{"formula": "Lu2MnS4 thiospinel", "case": "neutral C_i defect, 28 atoms per supercell, pure elements as reference", "xc": "PET-OMat-S (machine-learned potential)", "formation energy [eV]": 3.8}
{"formula": "HfNbS4", "case": "neutral Hf vacancy in a sheet, under +1% of biaxial strain in its plane, 36-atom cell, from the pure elements", "xc": "PBEsol", "formation energy [eV]": 5.6}
{"formula": "AgCuNiAl", "sg": "F-43m", "case": "neutral Ag_Cu defect, 32 atoms per supercell, pure elements as reference", "xc": "PBE", "formation energy [eV]": 0.4}
{"formula": "ZrTiN", "sg": "Pmn21", "case": "neutral Va_N defect, 24 atoms per supercell, pure elements as reference", "xc": "PET-OMat-S (machine-learned potential)", "formation energy [eV]": 4.1}